DFT results

We ran HSE06 hybrid DFT on the (001) surface of Mg2Si2AsP3 in C2 (ending in half a plane of As over Mg, from the bulk band edges) and found that its E_vac − E_CBM is 3.26 eV.

When interstitial O in HfW2O8 in P213 is calculated with r2SCAN with HSE06 band edges, the zero-phonon transition energy for electron capture by the q = -1 defect is 3.01 eV, the relaxation energy E_rel (electron capture, initial charge -1) is 1.63 eV, the average vibrational quantum for electron capture by a centre of charge -1 is 56 meV, the lower bound on the Huang–Rhys factor S for electron capture in charge state -1 is 29.3, the classical barrier for nonradiative electron capture in the -1 charge state is 0.29 eV and the emission peak energy for radiative electron capture in charge state -1 is 1.37 eV.

We ran HSE06 hybrid DFT on Li on Ga's site next to interstitial F in wurtzite GaN in P63mc (remark: Li_Ga–F_i can rearrange into a lower defect) and found that its (−1/−2) level relative to the valence band maximum is 2.16 eV, its (−1/−2) level's depth below the conduction band minimum is 1.03 eV, its (−2/−3) level relative to the valence band maximum is 2.38 eV and its (−2/−3) level's depth below the conduction band minimum is 0.82 eV.

We ran r2SCAN meta-GGA on Nb2K4Si8O23 (110) in P-1 (O termination above K, KO, Si and O) and found that its surface energy is 0.68 J/m^2.

When an In dopant on a Cd site in Zn3CdSe4 in P-4m2 is calculated with HSE06 hybrid DFT, the (+1/0) level relative to the valence band maximum is 2.09 eV and the (+1/0) level's depth below the conduction band minimum is 0.02 eV.

We ran r2SCAN+rVV10 with HSE06 band edges on a F dopant on a S site in Mg2TeS in P3m1 and found that its no. of unpaired e⁻ (charge +1) is 0.00, its no. of unpaired e⁻ (charge 0) is 1 and its no. of unpaired e⁻ (charge -1) is 0.00.

When a substitutionally disordered alloy of CaV0.25Fe0.75O3 in Pnma is calculated with r2SCAN+U, the mixing enthalpy ΔH_mix is -46.3 meV/atom, the solid-solution interaction parameter W is -1.234 eV per shared site, the spin magnetisation per atom is 0.65 μB per atom, the ρ_calc is 4.35 g/cm3 and the relative volume deviation from Vegard's law is 1.5 %.

We ran CCSD(T) embedded in RPA+ on Ag hopping between interstitial positions in diamond-cubic C (q=+1) (remark: r2SCAN's value in the smaller cell, where this and the later corrections are taken, differs from the larger cell's by 0.36 eV; HSE06's own value at that k-point differs by 0.35 eV from that with the cell's usual sampling, so the defect's levels disperse or its state differs) and found that its 3D migration barrier is 3.59 eV.

When Hf4ScN5 in I4/m is calculated with r2SCAN meta-GGA, the ΔEf is -1.99 eV/atom.

We ran HSE06 hybrid DFT on the (01-1) surface of IrP3O9 in P-1 (ending in O over P, from the bulk band edges) and found that its E_vac − E_VBM is 8.79 eV.

When PtZnSr3O6 (10-11) in R-3c (O termination above SrZn and, on the other side, Sr termination above O) is calculated with r2SCAN meta-GGA, the averaged surface energy E_surf is 1.29 J/m^2, the height of occupied surface states above the valence-band maximum (VBM) is 0.40 eV, the energy of the lowest unoccupied surface state below the CBM is 1.75 eV and the mean direction-averaged surface stress (tensile positive) is 0.6 N/m.

We ran r2SCAN meta-GGA on AlInCu2S4 (001) in I-42m (a half layer of Cu termination above 2 S) and found that its isotropic surface stress f (tensile positive) is -0.1 N/m.

When a Te-on-Cd antisite defect in Cd2TeSe in P-4m2 is calculated with r2SCAN+rVV10 with HSE06 band edges (remark: further charges may be stable), the zero-phonon transition energy for electron capture by the q = +1 defect is 0.86 eV, the relaxation energy E_rel (electron capture, initial charge +1) is 0.55 eV, the average vibrational quantum for electron capture by a centre of charge +1 is 13 meV and the classical barrier for nonradiative electron capture in the +1 charge state is 0.04 eV.

When a Fe dopant on a Zn site in PtZnLa2O6 in P2_1/c is calculated with r2SCAN with HSE06 band edges (remark: further charges may be stable), the (+1/0) level relative to the valence band maximum is 2.15 eV, the (+1/0) level's depth below the conduction band minimum is 1.19 eV, the (0/−2) level relative to the valence band maximum is 2.88 eV and the (0/−2) level's depth below the conduction band minimum is 0.47 eV.

We ran r2SCAN with HSE06 band edges on Cl on O's site in BaSb2O6 in P-31m and found that its no. of unpaired e⁻ (charge +1) is 0.00, its no. of unpaired e⁻ (charge 0) is 1 and its no. of unpaired e⁻ (charge -1) is 0.00.

We ran r2SCAN+rVV10 on an excess electron self-trapped as a small polaron in AlYSr2Te5 in Cmc2_1 (remark: no self-trapped carrier was found) and found that its stabilisation energy of the self-trapped state is 0.00 eV.

When a F dopant on an O site in BaMo4O16P2 in I-42m (site 8i at 0.14 0.14 0.22) is calculated with r2SCAN with HSE06 band edges (remark: further charges may be stable), the (+1/0) level relative to the valence band maximum is 1.26 eV and the (+1/0) level's depth below the conduction band minimum is 1.96 eV.

When a Mg dopant on an Y site in BiYO4 in P2/c is calculated with HSE06 hybrid DFT (remark: further charges may be stable), the (+3/−1) level relative to the valence band maximum is 1.08 eV and the (+3/−1) level's depth below the conduction band minimum is 1.08 eV.

When the (110) surface of Mg2Ni3O8 in C2/m (ending in O over O and Mg, from the bulk band edges) is calculated with r2SCAN+U, the E_vac − E_VBM is 7.26 eV.

When interstitial Sb in ZnSnSb2 in I-42d (in the growth that favours it most) is calculated with r2SCAN+rVV10 with HSE06 band edges (remark: further charges may be stable), the ΔHf (EF = E_VBM + Eg/2) is 2.54 eV.

When the (101) surface of Ag2CrTe4 in Imma (ending in half a plane of Cr over Ag) is calculated with r2SCAN+rVV10, the vertical relaxation of surface chromium (negative towards the centre of the slab) is -2.17 angstrom.

When SbSe2 (31-2) in C2/m (Se termination above Se, Se and SbSe, from the bulk band edges) is calculated with r2SCAN+rVV10, the E_vac − E_VBM is 5.03 eV.

We ran HSE06 hybrid DFT on an As vacancy in Ca3Ge2As4 in P2_1/c (site 4e at 0.0 0.56 0.75) (remark: further charges may be stable) and found that its (+1/0) level relative to the valence band maximum is 1.18 eV and its (+1/0) level's depth below the conduction band minimum is 0.04 eV.

When a substitutionally disordered alloy of (Al0.75As0.25)2O3 in R-3c is calculated with HSE06 hybrid DFT (remark: The cell didn't keep the structure that is given, since its atoms moved up to 2.2 Å from their sites, so its values are those of a distorted form), the calculated band gap is 3.73 eV.